Computed values

[r2SCAN+rVV10] CsY10C4I18 in P-1: NN C–C separation = 1.42 Å, minimum Y–C interatomic distance = 2.20 Å, minimum Y–I interatomic distance = 2.92 Å, minimum Cs–I interatomic distance = 3.96 Å
[r²SCAN] RbOsV2O8 in P-1: minimum V–O interatomic distance = 1.61 Å, minimum Os–O interatomic distance = 1.92 Å, minimum Rb–O interatomic distance = 2.98 Å
[r²SCAN] HfRuRhSn in I-4m2: minimum Hf–Rh interatomic distance = 2.79 Å, minimum Hf–Ru interatomic distance = 2.79 Å, minimum Ru–Sn interatomic distance = 2.79 Å
[r²SCAN] Sr5Si2P in I4/mcm: NN Si–Si separation = 2.49 Å, minimum Sr–Si interatomic distance = 3.22 Å, minimum Sr–P interatomic distance = 3.38 Å